Crystal, System, Theory, Remark, Result
antiparallel bilayer of WSi2N4 with its upper layer shifted 5/12 of the cell's long diagonal from AbBcBbA AcCbCcA stacking, "sites lettered from the bottom, anions in capitals, AbBcBbA BaAcAaB is at 1/3", r2SCAN+rVV10, not checked against measurements, energy relative to AbBcBbA BaAcAaB stacking 14.29 meV per unit cell; vertical distance between the nearest atomic planes of adjacent layers 2.972 angstrom
antiparallel bilayer of WSi2N4 on MoSi2N4 in AbBcBbA CbBaBbC stacking, "site letters run upward, cations lowercase and anions uppercase, layers constrained to equal in-plane lattice constants", HSE06-D3(BJ) on r2SCAN+rVV10 geometries, "not checked against measurements; sensitive to the layer spacing, which this method didn't relax", energy relative to AbBcBbA BaAcAaB stacking 59.81 meV per unit cell